Computed values

wurtzite aluminium nitride (P6_3mc, #186), Zr at the Al position complexed with B at the Al position (ZrAl–BAl), charge -1, spin 1, about Cs symmetry, nucleus: N with 4 Al at 1.87 to 1.91 Å, 3.74 Å from the atom with the most spin, mean of 2 alike / hybrid DFT (HSE06) (remark: sensitive to the k-mesh) / a_iso(¹⁴N): 10.4 MHz / ¹⁴N dipolar HFCC A_dip (A∥ = A_iso + 2A_dip): 0.73 MHz / ¹⁴N quadrupole coupling constant e²qQ/h: 0.30 MHz / asymmetry parameter of the electric-field-gradient (EFG) tensor: 0.39 / atomic spin population (Voronoi partitioning): 0.044 electrons / PAW-sphere s spin population of the atom: 0.007 electrons